Relaxed structures from a DFT study of these cases:
- an O vacancy with added 2 H near the interface of amorphous HfO2 on amorphous SiO2
- an O vacancy near the interface of amorphous HfO2 on amorphous SiO2

They can include metastable forms and reference structures, such as a clean host or a free molecule. Learned potentials proposed many of the starting structures, and made any amorphous part.

A periodic cell (H2Hf40O149Si35, charge +4), relaxed in r2SCAN:
226
Lattice="11 0 0 0 11 0 0 0 24.3671" pbc="T T T"
Hf 7.984 7.376 0.02
Si 7.951 2.381 0.122
O 6.967 3.683 0.073
Hf 3.21 10.753 0.189
O 0.702 8.656 0.435
O 1.125 3.284 0.541
O 7.011 1.252 0.915
Hf 4.298 7.602 0.85
O 9.27 2.824 1.013
Hf 10.585 4.67 1.072
O 6.209 8.044 1.201
Hf 10.744 10.282 1.188
O 1.528 0.255 1.286
O 9.003 8.714 1.34
O 8.687 5.844 1.365
Hf 7.243 10.076 1.429
O 3.939 0.864 1.821
O 3.285 9.217 1.914
O 9.055 0.158 1.964
Hf 2.213 2.132 1.985
O 0.627 5.927 2.27
O 4.209 3.356 2.421
O 3.447 6.693 2.476
Hf 5.671 1.938 2.551
O 0.22 1.711 2.949
O 7.369 3.022 2.936
O 0.196 9.116 2.916
O 5.797 10.769 2.873
Hf 9.239 1.932 3.017
Hf 7.861 4.999 3.016
O 9.788 4.189 3.177
Hf 1.67 7.685 3.169
Hf 9.344 8.285 3.348
O 7.562 9.172 3.278
O 1.747 3.635 3.386
Hf 3.69 10.47 3.451
Hf 3.926 5.017 3.577
O 5.931 5.465 3.581
O 2.575 1.064 3.883
O 8.298 6.641 4.208
O 8.176 0.644 4.34
Hf 0.372 5.042 4.27
O 10.922 7.131 4.397
O 5.45 1.653 4.545
O 2.687 8.804 4.549
O 2.183 6.013 4.625
Hf 6.673 10.158 4.761
Hf 1.121 2.079 4.86
O 9.953 2.401 5.186
O 4.665 10.209 5.198
O 3.94 3.894 5.35
O 9.311 9.101 5.282
O 6.162 8.237 5.421
O 0.267 0.257 5.476
O 7.516 4.409 5.499
Hf 6.537 6.251 5.535
O 4.459 6.355 5.545
O 1.265 3.876 5.84
Hf 9.232 0.437 6.017
O 10.146 5.298 5.959
Hf 4.172 8.392 6.093
Hf 4.526 2.143 6.169
Hf 9.866 7.338 6.17
O 2.505 1.572 6.494
Hf 8.998 3.693 6.512
Hf 2.773 5.194 6.519
O 7.341 10.671 6.661
Hf 0.935 10.161 6.933
O 8.072 6.813 6.958
O 0.463 8.176 7.104
O 8.489 1.843 7.275
O 2.777 9.513 7.394
O 4.866 0.579 7.543
O 6.004 2.803 7.554
O 3.392 6.886 7.681
O 9.976 10.434 7.72
O 1.236 5.67 7.919
O 5.131 8.819 7.903
O 3.45 3.745 7.985
O 5.897 5.786 8.007
Hf 6.806 0.884 8.128
Hf 2.034 2.167 8.35
O 0.293 3.038 8.393
O 1.17 0.322 8.55
O 8.996 4.353 8.48
Hf 1.726 7.591 8.654
Hf 7.901 6.14 8.847
Hf 5.249 4.033 8.993
Hf 4.042 10.335 8.956
O 9.872 6.69 9.2
Hf 4.942 7.359 9.231
Hf 0.009 4.758 9.276
O 3.368 1.331 9.595
O 6.984 7.71 9.647
O 6.13 10.522 9.603
O 3.253 8.466 9.718
Hf 10.436 10.73 9.661
O 8.233 1.248 9.824
O 0.542 9.041 9.793
O 6.966 4.76 10.094
O 4.188 5.522 10.315
O 1.116 6.512 10.337
O 5.634 2.606 10.368
O 9.138 9.345 10.627
H 7.908 0.769 10.655
Hf 8.067 3.202 10.663
O 1.486 4.029 10.75
O 10.95 1.153 10.891
Hf 10.411 7.686 10.872
O 9.896 3.883 10.999
Hf 7.104 9.309 10.972
H 4.658 5.563 11.166
O 5.193 8.277 11.222
O 3.982 10.568 11.241
Hf 4.214 1.576 11.476
O 8.872 6.641 11.685
Hf 0.355 2.729 11.947
O 7.409 0.004 12.004
Hf 1.914 5.613 12.046
Si 4.232 9.229 12.137
O 2.483 2.103 12.389
O 7.825 2.525 12.445
O 0.524 7.066 12.63
O 2.894 8.646 12.83
O 7.255 8.175 12.9
Si 7.048 1.214 13.049
O 5.455 1.49 12.969
O 3.484 5.935 13.174
Si 8.348 6.96 13.163
O 0.902 4.426 13.356
O 5.238 9.663 13.36
O 0.38 1.843 13.731
O 2.199 10.898 13.792
Si 1.932 1.47 13.857
O 7.715 5.729 13.965
O 9.489 7.721 14.033
Si 6.213 8.63 14.144
Si 0.063 7.437 14.187
Si 2.3 9.36 14.198
O 7.548 0.858 14.524
Si 4.376 6.027 14.538
O 5.442 7.267 14.462
O 0.848 8.772 14.562
O 9.636 4.176 14.675
O 5.063 4.569 14.688
Si 0.194 4.587 14.87
O 2.794 2.175 14.983
O 0.385 6.188 15.128
Si 8.279 4.867 15.249
O 7.172 9.341 15.21
O 3.291 9.136 15.424
Si 7.798 10.795 15.708
O 7.201 3.813 15.821
O 3.577 6.299 15.922
Si 5.59 3.81 16.044
O 0.777 3.825 16.13
O 9.358 10.849 16.14
O 5.036 2.301 16.229
Si 3.492 1.869 16.421
O 8.681 5.919 16.405
O 3.237 0.342 16.797
O 0.45 1.29 16.903
Si 3.47 9.769 16.911
O 7 0.154 17.05
Si 1.046 2.759 17.335
O 4.981 4.602 17.326
Si 10.097 0.539 17.427
Si 4.304 6.082 17.379
O 4.977 9.569 17.356
O 2.652 2.721 17.508
O 5.587 7.04 17.585
O 2.508 9.002 17.935
Si 8.962 5.766 17.998
Si 6.252 10.184 18.09
O 9.234 1.682 18.205
O 8.977 4.21 18.357
O 10.311 6.549 18.392
O 3.225 6.463 18.513
O 10.352 10.405 18.55
O 7.12 8.896 18.553
O 0.343 3.185 18.721
Si 6.572 7.393 18.818
O 7.795 6.389 18.874
Si 9.756 2.986 19.026
Si 2.647 7.88 19.1
O 5.893 0.068 19.381
O 1.217 7.651 19.727
Si 10.69 7.209 19.819
Si 9.825 10.123 20.06
O 5.872 7.176 20.25
O 9.825 8.52 20.233
O 3.617 8.446 20.284
O 8.35 10.708 20.376
Si 6.91 0.41 20.583
O 9.507 2.884 20.625
O 7.062 2.004 20.711
O 10.481 6.108 21.006
O 10.844 10.874 21.089
Si 4.639 7.573 21.192
Si 8.183 2.808 21.547
O 3.818 6.287 21.727
O 7.632 4.272 21.945
O 6.204 10.889 21.939
O 5.295 8.431 22.426
Si 0.353 0.331 22.535
O 0.908 1.87 22.546
O 1.001 7.502 22.506
Si 10.638 6.562 22.551
O 5.076 4.204 22.709
O 2.481 4.124 22.759
Si 3.764 5.141 22.877
O 1.664 10.293 22.907
O 8.418 2.024 22.977
O 9.376 7.416 23.048
Si 6.042 9.739 23.016
Si 6.577 4.605 23.13
Si 1.538 8.667 23.442
Si 1.865 2.809 23.465
O 10.772 5.353 23.637
O 6.694 6.138 23.559
O 10.354 0.022 23.745
O 3.112 8.643 23.848
O 7.45 9.382 23.759
O 2.978 1.806 24.122
O 3.827 5.921 24.295
O 5.192 10.3 24.307

A periodic cell (H2Hf40O149Si35, charge +3, net moment 1 μB), relaxed in r2SCAN:
226
Lattice="11 0 0 0 11 0 0 0 24.3671" pbc="T T T"
Si 7.968 2.32 0.194
O 7.04 3.697 0.22
Hf 3.225 10.682 0.272
O 0.704 8.594 0.442
O 1.165 3.237 0.552
O 7.006 1.199 0.943
Hf 4.32 7.551 0.885
O 9.295 2.766 1.056
Hf 10.638 4.643 1.057
O 8.782 5.754 1.138
O 6.233 8.029 1.225
Hf 10.747 10.195 1.248
O 1.52 0.187 1.37
O 9.006 8.634 1.395
Hf 7.258 10.021 1.5
O 3.934 0.789 1.902
O 3.371 9.196 1.935
O 9.069 0.113 2.007
Hf 2.22 2.089 2.041
O 0.545 5.949 2.305
O 4.162 3.247 2.404
O 3.404 6.634 2.459
Hf 5.651 1.86 2.634
Hf 7.793 4.868 2.653
O 5.837 10.719 2.947
O 0.234 1.702 3.01
O 7.38 2.902 2.977
O 0.178 9.018 2.969
Hf 9.245 1.868 3.09
O 9.727 4.162 3.132
Hf 1.671 7.607 3.238
O 1.752 3.657 3.341
O 7.608 9.139 3.336
O 5.885 5.298 3.384
Hf 9.345 8.178 3.467
Hf 3.727 10.42 3.535
Hf 3.822 4.912 3.553
O 8.19 6.452 3.891
O 2.611 1.044 4.032
Hf 0.265 5.028 4.292
O 8.23 0.56 4.429
O 2.778 8.731 4.525
O 5.383 1.613 4.602
O 2.135 5.982 4.589
O 10.892 7.09 4.569
Hf 1.068 2.057 4.915
Hf 6.738 10.062 4.881
O 9.881 2.378 5.234
O 3.774 3.788 5.299
Hf 6.577 6.14 5.257
O 4.717 10.132 5.267
O 0.21 0.197 5.445
O 6.181 8.14 5.412
O 9.165 8.872 5.421
O 4.491 6.214 5.469
O 7.283 4.287 5.614
O 1.16 3.887 5.778
O 9.979 5.238 5.933
Hf 4.223 8.245 6.085
Hf 9.221 0.449 6.154
Hf 4.331 2.069 6.184
Hf 9.92 7.275 6.434
Hf 8.854 3.672 6.504
Hf 2.715 5.135 6.519
O 2.252 1.497 6.682
O 7.409 10.61 6.763
O 7.962 6.647 6.898
Hf 1.216 10.496 6.997
O 0.379 8.54 7.136
O 8.364 1.863 7.344
O 2.801 9.321 7.282
O 5.723 2.773 7.489
O 4.732 0.512 7.581
O 0.986 5.899 7.606
O 3.344 6.804 7.65
O 5.092 8.71 7.94
O 10.403 10.94 7.898
O 3.241 3.78 7.968
Hf 6.66 0.95 8.199
O 0.301 3.11 8.222
O 5.692 5.652 8.279
O 8.895 4.289 8.513
Hf 1.671 7.696 8.484
O 2.008 0.166 8.821
Hf 1.986 2.237 8.774
Hf 7.683 6.029 8.812
Hf 3.968 10.22 8.931
O 9.748 6.739 8.968
Hf 10.956 4.806 9.098
Hf 5.106 3.763 9.22
Hf 4.851 7.27 9.293
O 6.139 10.467 9.551
O 6.922 7.631 9.68
O 3.158 8.411 9.707
O 3.769 2.124 9.763
O 0.532 9.04 9.815
Hf 10.517 10.794 9.825
O 8.705 0.992 9.895
O 6.39 2.202 9.864
O 1.048 6.45 10.127
O 6.888 4.65 10.221
Hf 8.157 3.131 10.424
O 0.5 1.388 10.516
O 3.955 5.576 10.55
O 1.541 3.988 10.55
O 9.159 9.34 10.611
H 8.229 0.635 10.7
Hf 10.348 7.632 10.711
O 9.988 3.992 10.844
Hf 7.1 9.326 10.879
O 5.138 8.421 11.176
O 3.951 10.751 11.157
H 4.566 5.51 11.306
O 8.822 6.631 11.602
Hf 4.267 1.784 11.673
Hf 2.012 5.647 11.822
Hf 0.336 2.862 11.851
O 7.454 10.973 11.991
Si 4.215 9.413 12.077
O 8.223 2.446 12.272
O 0.554 7.083 12.443
O 2.496 2.205 12.465
O 7.207 8.203 12.837
O 2.905 8.791 12.782
O 5.748 1.769 12.923
Si 7.293 1.283 12.95
Si 8.312 6.995 13.072
O 0.931 4.454 13.201
O 3.342 6.083 13.216
O 5.228 9.81 13.316
O 0.275 1.872 13.595
Si 1.823 1.53 13.838
O 2.087 10.966 13.763
O 7.667 5.816 13.945
O 9.504 7.743 13.881
Si 0.082 7.446 13.993
Si 6.192 8.732 14.069
Si 2.264 9.432 14.151
O 7.757 0.929 14.448
O 5.367 7.407 14.433
O 0.832 8.775 14.446
O 9.615 4.234 14.493
Si 4.298 6.164 14.523
O 4.997 4.7 14.642
Si 0.181 4.623 14.709
O 2.648 2.188 15.02
O 0.389 6.212 14.963
O 7.188 9.429 15.121
Si 8.27 4.885 15.151
O 3.208 9.27 15.424
Si 7.86 10.855 15.637
O 7.159 3.839 15.691
O 3.544 6.405 15.939
O 0.688 3.867 16.016
Si 5.552 3.899 15.959
O 4.938 2.412 16.166
O 9.391 10.827 16.175
Si 3.41 1.958 16.435
O 8.729 5.836 16.369
O 7.02 0.275 16.942
O 3.199 0.444 16.897
O 0.413 1.365 16.897
Si 3.469 9.866 16.911
O 5.014 9.708 17.23
Si 0.966 2.865 17.274
O 5.03 4.708 17.274
Si 10.098 0.566 17.448
Si 4.302 6.161 17.368
O 2.572 2.86 17.485
O 5.535 7.177 17.576
Si 8.926 5.749 17.976
O 2.615 9.047 17.989
Si 6.281 10.306 17.99
O 9.204 1.696 18.216
O 10.301 6.479 18.387
O 8.813 4.222 18.453
O 3.239 6.475 18.541
O 7.14 9.009 18.454
O 0.239 3.311 18.645
O 10.407 10.463 18.588
O 7.774 6.496 18.766
Si 6.574 7.521 18.763
Si 9.685 3.015 19.037
Si 2.666 7.894 19.13
O 5.942 0.161 19.308
O 1.193 7.689 19.657
Si 10.686 7.193 19.787
Si 9.843 10.115 20.074
O 5.92 7.326 20.222
O 9.802 8.503 20.179
O 3.579 8.395 20.385
O 8.371 10.72 20.369
Si 6.92 0.402 20.568
O 9.499 2.862 20.647
O 7.057 1.992 20.782
O 10.527 6.096 20.985
Si 4.682 7.545 21.221
O 10.851 10.806 21.152
Si 8.194 2.783 21.605
O 3.966 6.176 21.71
O 6.188 10.789 21.867
O 7.68 4.25 22.048
Si 10.707 6.527 22.536
O 1.056 7.486 22.482
O 5.317 8.369 22.49
Si 0.377 0.277 22.591
O 0.941 1.815 22.575
O 2.558 4.036 22.765
O 5.145 4.115 22.822
Si 3.83 5.068 22.899
O 8.404 1.99 23.032
O 9.433 7.379 23.018
Si 6.053 9.714 23.029
O 1.691 10.25 22.951
Si 6.626 4.584 23.236
Si 1.914 2.743 23.495
Si 1.565 8.624 23.466
O 10.887 5.319 23.609
O 6.699 6.124 23.627
O 7.471 9.386 23.771
O 10.381 10.979 23.804
O 3.131 8.587 23.892
O 2.997 1.73 24.179
O 3.839 5.882 24.293
O 5.197 10.305 24.29
Hf 8.044 7.396 24.354

A periodic cell (H2Hf40O149Si35, charge +1, net moment 1 μB), relaxed in r2SCAN:
226
Lattice="11 0 0 0 11 0 0 0 24.3671" pbc="T T T"
O 7.015 3.703 0.077
Hf 8.04 7.356 0.116
Si 7.977 2.388 0.177
Hf 3.283 10.759 0.214
O 1.196 3.271 0.539
O 0.749 8.718 0.461
O 7.012 1.266 0.927
Hf 4.333 7.612 0.885
O 9.298 2.821 1.06
Hf 10.617 4.641 1.131
O 1.603 0.264 1.246
O 6.25 8.003 1.212
Hf 10.795 10.349 1.272
O 9.053 8.734 1.351
O 8.73 5.862 1.486
Hf 7.262 10.079 1.456
O 9.034 0.153 1.941
O 3.98 0.872 1.851
O 3.357 9.246 1.913
Hf 2.231 2.105 2.031
O 0.681 5.893 2.261
O 4.211 3.375 2.475
O 3.481 6.698 2.472
Hf 5.673 1.947 2.648
O 0.208 1.517 2.905
O 0.233 9.132 2.934
O 5.83 10.755 2.908
O 7.385 3.023 2.971
Hf 9.256 1.901 3.054
O 9.842 4.145 3.208
Hf 7.918 4.986 3.204
Hf 1.698 7.675 3.212
Hf 9.369 8.268 3.346
O 7.555 9.102 3.258
O 1.623 3.523 3.38
Hf 3.743 10.456 3.503
Hf 4.014 5.059 3.644
O 5.989 5.49 3.663
O 2.568 1.012 3.903
O 8.171 0.592 4.303
Hf 0.426 5.019 4.292
O 8.386 6.671 4.318
O 10.96 7.132 4.372
O 2.762 8.768 4.535
O 5.348 1.646 4.579
O 2.224 5.993 4.594
Hf 6.702 10.065 4.804
Hf 1.125 2.001 4.924
O 10.012 2.318 5.128
O 9.277 9.114 5.236
O 4.711 10.161 5.237
O 3.913 3.871 5.311
O 7.686 4.432 5.438
O 6.178 8.159 5.486
O 0.298 0.162 5.571
O 4.471 6.31 5.582
Hf 6.545 6.192 5.717
O 1.291 3.868 5.802
Hf 9.226 0.342 5.987
O 10.219 5.326 5.985
Hf 9.845 7.332 6.15
Hf 4.18 8.364 6.182
Hf 4.432 2.13 6.266
Hf 9.153 3.635 6.528
O 2.415 1.575 6.583
Hf 2.79 5.157 6.561
O 7.322 10.643 6.651
O 8.102 6.803 7.042
O 8.41 1.842 7.072
O 0.47 8.094 7.085
Hf 0.861 10.146 7.142
O 5.942 2.839 7.453
O 2.759 9.593 7.46
O 4.885 0.535 7.575
O 3.316 6.938 7.61
O 9.851 10.303 7.672
O 3.434 3.666 7.89
O 0.042 3.079 8.014
O 1.244 5.585 7.962
O 5.87 5.748 7.973
O 5.111 8.761 7.982
Hf 6.822 0.994 8.111
O 8.854 4.266 8.434
Hf 1.859 2.268 8.455
O 0.886 0.484 8.634
Hf 1.681 7.493 8.718
Hf 7.794 5.998 8.887
Hf 4.038 10.309 8.997
Hf 5.197 3.897 9.118
Hf 10.877 4.67 9.222
O 9.753 6.486 9.373
Hf 4.859 7.274 9.355
O 8.449 1.139 9.533
O 3.281 1.259 9.495
O 0.45 8.963 9.615
O 6.231 10.415 9.629
Hf 10.098 10.835 9.647
O 6.89 7.541 9.769
O 3.208 8.41 9.764
O 6.008 2.164 9.958
O 6.905 4.576 10.136
O 3.985 5.542 10.114
O 1.462 3.576 10.289
H 6.303 0.02 10.396
O 1.109 6.318 10.42
Hf 8.033 2.881 10.525
O 9.128 9.327 10.608
O 9.858 3.76 10.874
Hf 10.441 7.713 10.874
O 10.742 0.954 11.088
Hf 7.25 8.933 11.234
O 4.017 10.632 11.194
Hf 4.056 1.831 11.348
O 5.167 8.313 11.37
Hf 2.531 5.176 11.54
Hf 0.273 2.628 11.863
H 3.687 3.674 11.922
O 8.666 7.124 11.877
O 7.164 10.767 12.021
Si 4.217 9.374 12.194
O 2.239 1.713 12.304
O 7.885 2.273 12.346
O 0.327 7.624 12.607
O 5.401 1.615 12.754
Si 6.92 1.091 12.932
O 2.871 8.842 12.928
O 0.997 4.372 12.971
O 3.367 6.044 13.084
O 7.192 8.346 13.284
Si 8.336 7.175 13.463
O 5.122 9.82 13.5
Si 1.741 1.397 13.849
O 0.246 1.985 13.766
O 7.699 5.868 14.129
O 1.738 10.841 14.136
O 9.588 4.137 14.24
Si 0.075 7.494 14.186
Si 0.194 4.485 14.439
Si 4.221 6.088 14.449
O 9.485 7.801 14.395
Si 5.984 8.764 14.353
Si 2.275 9.361 14.357
O 7.305 0.811 14.483
O 5.255 7.353 14.506
O 4.991 4.667 14.605
O 2.75 2.149 14.841
O 0.38 6.049 14.775
O 1.026 8.535 14.932
Si 8.36 4.747 15.126
O 3.397 9.323 15.524
O 6.854 9.438 15.528
O 7.159 3.803 15.688
O 0.631 3.792 15.819
O 3.386 6.289 15.835
Si 7.547 10.922 15.794
Si 5.548 3.927 15.947
O 4.893 2.467 16.218
O 9.113 10.974 16.23
Si 3.349 2.001 16.338
O 9.065 5.442 16.395
O 3.054 0.515 16.868
O 0.273 1.392 16.894
Si 3.341 9.949 17.019
O 6.778 0.426 17.119
Si 0.859 2.908 17.141
O 5.055 4.825 17.225
O 2.468 2.917 17.346
Si 4.174 6.202 17.261
Si 9.934 0.66 17.462
O 5.282 7.369 17.459
O 4.751 9.873 17.717
O 2.358 9.067 17.943
Si 8.905 5.739 17.969
O 7.607 6.605 18.209
Si 6.134 10.439 18.217
O 9.107 1.83 18.252
O 3.091 6.48 18.43
O 0.141 3.464 18.487
O 10.185 6.564 18.484
O 7.003 9.101 18.525
Si 6.429 7.584 18.585
O 10.253 10.54 18.587
O 8.693 4.364 18.78
Si 9.661 3.12 19.075
Si 2.572 7.902 19.061
O 5.907 0.265 19.564
O 1.168 7.66 19.748
Si 10.638 7.238 19.874
O 5.892 7.188 20.064
Si 9.82 10.188 20.112
O 3.608 8.42 20.213
O 9.8 8.58 20.247
O 8.36 10.763 20.49
Si 6.964 0.531 20.735
O 9.652 2.874 20.688
O 7.17 2.118 20.813
O 10.461 6.151 21.072
Si 4.699 7.588 21.083
O 10.885 10.893 21.121
Si 8.336 2.868 21.636
O 3.93 6.295 21.68
O 7.804 4.343 22.014
O 6.275 0.019 22.098
O 5.377 8.514 22.253
O 0.996 1.877 22.549
Si 0.421 0.341 22.57
Si 10.665 6.574 22.627
O 1.045 7.49 22.563
O 5.187 4.234 22.658
O 2.585 4.124 22.759
Si 3.865 5.159 22.85
O 1.724 10.29 22.896
O 8.52 2.052 23.043
Si 6.105 9.736 23.028
Si 6.671 4.64 23.143
O 9.425 7.446 23.124
Si 1.961 2.809 23.479
Si 1.584 8.682 23.475
O 6.754 6.174 23.553
O 10.782 5.338 23.678
O 10.431 0.051 23.785
O 3.168 8.636 23.844
O 7.495 9.345 23.771
O 3.082 1.797 24.092
O 3.915 5.944 24.259
O 5.249 10.219 24.344

A periodic cell (H2Hf40O149Si35), relaxed in r2SCAN:
226
Lattice="11 0 0 0 11 0 0 0 24.3671" pbc="T T T"
O 6.963 3.684 0.004
Si 7.934 2.377 0.109
Hf 8.019 7.352 0.123
Hf 3.285 10.797 0.159
O 1.156 3.251 0.523
O 0.688 8.766 0.516
Hf 4.309 7.652 0.832
O 6.976 1.272 0.888
O 9.255 2.808 0.992
Hf 10.575 4.626 1.103
O 1.623 0.259 1.184
O 6.227 8.03 1.188
O 9.001 8.709 1.39
Hf 10.779 10.443 1.359
O 8.711 5.834 1.451
Hf 7.226 10.075 1.467
O 3.96 0.908 1.817
O 3.389 9.282 1.874
O 8.949 0.143 1.961
Hf 2.179 2.079 2.007
O 0.672 5.865 2.226
O 3.47 6.745 2.426
O 4.182 3.41 2.452
Hf 5.638 1.965 2.619
O 0.122 1.35 2.77
O 7.356 3.03 2.93
O 5.804 10.783 2.898
Hf 9.218 1.889 3.048
O 0.205 9.165 2.973
O 9.828 4.119 3.164
Hf 7.92 4.974 3.19
Hf 1.657 7.667 3.187
O 1.485 3.415 3.341
O 7.521 9.136 3.305
Hf 9.343 8.309 3.392
Hf 3.731 10.46 3.477
Hf 4.061 5.119 3.58
O 6.012 5.555 3.583
O 2.497 0.973 3.841
O 8.166 0.609 4.342
Hf 0.438 4.985 4.258
O 8.371 6.687 4.318
O 10.944 7.111 4.345
O 2.241 5.982 4.514
O 2.769 8.743 4.493
O 5.346 1.651 4.563
Hf 6.67 10.129 4.833
Hf 1.15 1.97 4.972
O 10.034 2.295 5.067
O 3.987 3.897 5.229
O 4.67 10.166 5.23
O 9.286 9.109 5.301
O 7.675 4.426 5.376
O 4.508 6.319 5.529
O 6.17 8.19 5.489
O 0.325 0.16 5.686
O 1.384 3.871 5.721
Hf 6.6 6.215 5.686
O 10.214 5.28 5.922
Hf 9.24 0.302 6.031
Hf 4.179 8.343 6.125
Hf 9.854 7.278 6.171
Hf 4.507 2.226 6.277
O 2.517 1.596 6.518
Hf 9.159 3.593 6.495
Hf 2.856 5.147 6.501
O 7.334 10.647 6.676
O 8.086 6.782 7.025
O 0.466 8.151 6.997
O 8.448 1.822 7.095
Hf 0.817 10.151 7.294
O 4.95 0.56 7.496
O 6.007 2.866 7.519
O 3.385 6.911 7.577
O 2.722 9.519 7.628
O 0.051 3.045 7.736
O 1.254 5.622 7.734
O 9.854 10.418 7.821
O 3.523 3.713 7.853
O 5.067 8.768 7.943
O 5.931 5.746 8.032
Hf 6.88 1.018 8.19
Hf 1.895 2.264 8.441
O 8.898 4.289 8.366
Hf 1.685 7.471 8.572
O 0.951 0.514 8.771
Hf 4.183 10.407 8.889
Hf 10.937 4.625 9.017
Hf 7.9 6.041 8.96
O 9.877 6.626 9.04
Hf 5.255 3.965 9.195
Hf 4.957 7.25 9.28
O 3.416 1.287 9.42
O 6.234 10.482 9.525
O 8.495 1.151 9.602
O 0.496 8.969 9.583
O 6.983 7.637 9.688
Hf 10.209 10.966 9.841
O 1.381 3.468 9.929
O 6.054 2.208 10.019
O 3.099 7.941 10
O 7.025 4.569 10.138
O 1.058 6.284 10.162
O 4.209 5.613 10.254
Hf 8.229 2.934 10.583
H 4.067 3.443 10.621
Hf 10.473 7.606 10.746
O 9.212 9.313 10.715
O 9.971 3.918 10.764
Hf 7.186 9.356 10.892
O 10.735 1.311 11.11
O 5.228 8.389 11.177
O 4.018 10.617 11.157
Hf 4.334 1.691 11.286
Hf 2.694 6.375 11.537
O 8.855 6.558 11.528
H 2.125 4.621 11.82
Hf 0.574 3.026 11.88
Si 4.31 9.345 12.107
O 7.333 10.845 12.164
O 2.605 2.08 12.273
O 7.945 2.42 12.411
O 0.734 7.175 12.411
O 2.953 8.69 12.728
O 5.503 1.598 12.851
O 7.249 8.078 12.851
Si 7.063 1.194 13.017
Si 8.399 6.897 13.029
O 0.138 4.411 13.252
O 3.501 6.22 13.334
O 5.232 9.639 13.423
O 0.526 1.922 13.626
Si 2.029 1.469 13.712
O 2.225 10.878 13.706
O 9.606 7.698 13.755
Si 0.18 7.368 13.948
O 7.845 5.723 13.986
Si 6.29 8.612 14.106
Si 2.317 9.353 14.116
O 0.903 8.705 14.48
O 7.468 0.944 14.565
O 5.57 7.288 14.642
Si 4.373 6.161 14.664
Si 0.023 4.573 14.83
O 4.929 4.644 14.817
O 2.909 2.068 14.907
O 0.351 6.18 15.013
O 7.266 9.364 15.139
O 9.517 4.15 15.262
Si 8.192 5.018 15.427
O 3.273 9.158 15.388
Si 7.783 10.83 15.669
O 0.908 3.841 15.967
O 7.067 4.026 16.011
O 3.61 6.469 16.072
O 9.336 10.883 16.135
Si 5.472 3.884 16.151
O 5.035 2.338 16.302
Si 3.498 1.845 16.384
O 8.493 6.178 16.533
O 3.308 0.328 16.843
O 0.419 1.329 16.846
Si 3.482 9.747 16.875
O 6.975 0.119 17.033
Si 1.03 2.81 17.204
O 4.984 9.478 17.336
Si 10.069 0.606 17.392
O 2.621 2.688 17.452
O 4.807 4.595 17.459
Si 4.287 6.125 17.507
O 5.651 6.955 17.74
O 2.52 9.029 17.946
O 9.185 1.769 18.12
Si 8.945 5.897 18.064
Si 6.226 10.164 18.074
O 8.942 4.322 18.346
O 10.342 6.619 18.431
O 0.3 3.269 18.585
O 7.108 8.916 18.611
O 10.348 10.525 18.572
O 3.228 6.534 18.652
Si 9.725 3.063 18.942
Si 6.605 7.413 18.948
O 7.884 6.487 19.101
Si 2.649 7.97 19.165
O 5.851 0.078 19.35
O 1.214 7.775 19.797
Si 10.696 7.287 19.865
Si 9.81 10.203 20.071
O 9.814 8.599 20.235
O 3.629 8.546 20.341
O 8.318 10.761 20.332
O 5.871 7.234 20.362
O 9.467 2.897 20.542
Si 6.865 0.416 20.561
O 7.011 2.009 20.715
O 10.5 6.18 21.041
O 10.769 10.938 21.154
Si 4.606 7.626 21.261
Si 8.17 2.814 21.514
O 3.755 6.336 21.722
O 7.629 4.287 21.886
O 6.191 10.828 21.904
O 0.907 1.899 22.537
O 5.27 8.426 22.522
Si 0.329 0.366 22.6
O 5.087 4.276 22.64
Si 10.631 6.58 22.613
O 0.987 7.526 22.609
O 2.489 4.144 22.747
O 8.415 2.038 22.942
Si 3.758 5.176 22.868
O 1.631 10.314 22.888
Si 6.095 9.723 23.048
Si 6.595 4.637 23.094
O 9.368 7.431 23.09
Si 1.9 2.809 23.454
O 6.745 6.155 23.542
Si 1.497 8.733 23.519
O 10.742 5.33 23.646
O 10.373 0.099 23.846
O 3.092 8.693 23.846
O 7.499 9.371 23.763
O 3.057 1.805 24.003
O 3.843 5.951 24.275
O 5.265 10.309 24.33
